First-principles data

| formula | symmetry | case | theory | remark | result |
|---|---|---|---|---|---|
| Ca3MgO4 | Cmmm | Se atom occupying an O lattice site (next to 5 Ca and 1 Mg), 1 in 16 | GW (G0W0@PBEsol) | - | calculated maximum gap around the Fermi energy 4.954 eV; calculated energy separation between the highest filled and lowest empty states 4.954 eV |
| Ga3NAs2 | Pmm2 | neutral N vacancy, 24-atom cell, from the pure elements | HSE06 hybrid DFT | doubtful: it includes the strain energy of another functional's geometry | E_form 1.46 eV |
| montebrasite (LiHAlPO5) | - | neutral Al vacancy (site 2 of 2), 36-atom cell, from the pure elements | MACE-MPA-0 (machine-learned potential) | - | E_form 12.58 eV |
| WMo3S6Te2 | P-6m2 | - | HSE06 hybrid DFT | - | calculated energy separation between the highest filled and lowest empty states 0.062 eV |
| Nb2IrRh | P4/mmm | - | DFT (PBEsol) | - | density of states within about 0.4 eV of the Fermi energy 0.816 states/eV per atom |
| NiAu4Cu3 | Pmmm | neutral Ni vacancy, 32-atom cell, from the pure elements | HSE06 hybrid DFT | doubtful: it includes the strain energy of another functional's geometry | E_form 0.10 eV |
| Au2Cu | I4/mmm | (001) facet, 11.0 Å film | DFT (PBEsol) | - | density of states within about 0.2 eV of the Fermi energy 0.264 states/eV per atom |
| Fr2SnI4 | I4/mmm | (100) facet, 6.1 Å film | MS0 | - | ionisation energy 4.76 eV |
| Zr2RuGe2 | P4/mbm | (100) facet, 16.1 Å film | r2SCAN+D3(BJ) | - | workfunction 3.98 eV |
| Hf2Pt2AlSb | I-42d | - | DFT (PBEsol) | - | elastic stiffness c44 78.76 GPa; highest phonon frequency at q = 0 for the cell used in the calculation 303.4 cm^-1; Poisson's ratio from the Hill-averaged bulk and shear moduli 0.305; polycrystalline longitudinal sound velocity 4.469 km s⁻¹; S-wave velocity of the polycrystalline material 2.369 km s⁻¹; Debye temperature from elastic constants 289.8 K |
| MgYAlGe2 | P3m1 | (11-20) facet, 4.2 Å film | DFT-LDA | - | E_vac − E_CBM 3.79 eV |
| Ca3Cu2Al7 | C2/m | (100) facet, 13.5 Å film | SG4 | - | density of states within about 0.2 eV of the Fermi energy 0.468 states/eV per atom |